Formula, System, Functional, Remark, Result
decomposition of adsorbed CH₂C(O)CC(C)O to adsorbed CH₂C(C)O and adsorbed CCO on the Mo(110) surface, -, r2SCAN+rVV10//rev-vdW-DF2, the same calculation in rev-vdW-DF2 missed its lab check, activation barrier from the adsorbed reactant 0.83 eV
tetragonal (P42/nmc) HfO2 with Gd on 12.5% of the cation sites and compensating vacancies on 3.12% of the O sites, "clamped to the polar phase's (001) plane at 0% biaxial strain, in its own lowest orientation, one quasi-random Hf28Gd4O62 cell", LDA, "not checked against measurements; the tetragonal cell is distorted, and is tetragonal only on average", shortest edge of the pseudocubic cell 5.024 Å; middle edge of the pseudocubic cell 5.059 Å; longest edge of the pseudocubic cell 5.198 Å